First-principles data

r2SCAN with HSE06 band edges run on ZnRh2O4 spinel, N_O, Δμ at the growth limit of lowest defect ΔH_f (remark: further charges may be stable) finished: formation energy at the VBM for charge state -1 = 3.60 eV
r2SCAN with HSE06 band edges run on low-temperature Ru2Ge3, In_Ge, 8d site (0.13, 0.4, 0.4), growth conditions most favorable to the defect finished: formation energy at the VBM for charge state 0 = 0.81 eV, formation energy at the VBM for charge state -1 = 0.81 eV
r2SCAN with HSE06 band edges run on La2Zn2O5 in Pnma, #62, F_O, 8d site (0.21, 0.52, 0.29), growth conditions most favorable to the defect finished: formation energy at the VBM for charge state +1 = -0.97 eV, formation energy at the VBM for charge state -1 = 4.95 eV
r2SCAN with HSE06 band edges run on CsCdP3O9 in Pnma, #62, Cd_Cs, Δμ at the growth limit of lowest defect ΔH_f finished: formation energy at the VBM for charge state +1 = -1.84 eV, formation energy at the VBM for charge state 0 = 1.92 eV, formation energy at the VBM for charge state -1 = 6.27 eV
r2SCAN with HSE06 band edges run on TiO2(B) in C2/m, Ta on Ti's site, site 4i at 0.1 0 0.21, in the growth that favours it most (remark: further charges may be stable) finished: formation energy at the VBM for charge state +1 = -3.52 eV
r2SCAN+rVV10 with HSE06 band edges run on rhombohedral MoS2, Re_Mo, Δμ at the growth limit of lowest defect ΔH_f finished: formation energy at the VBM for charge state +1 = 0.01 eV, formation energy at the VBM for charge state 0 = 1.20 eV
r2SCAN with HSE06 band edges run on ordered ZnGe0.5Si0.5N2 in P2_1, #4, V_Si, atomic chemical potentials pinned by the products of host decomposition (remark: further charges may be stable) finished: formation energy at the VBM for charge state -4 = 19.94 eV
r2SCAN with HSE06 band edges run on Sr2Sn in Pnma, #62, Sn_i, Δμ at the growth limit of lowest defect ΔH_f finished: formation energy at the VBM for charge state +2 = 1.72 eV, formation energy at the VBM for charge state +1 = 1.71 eV, formation energy at the VBM for charge state 0 = 1.85 eV, formation energy at the VBM for charge state -1 = 2.31 eV, formation energy at the VBM for charge state -2 = 2.89 eV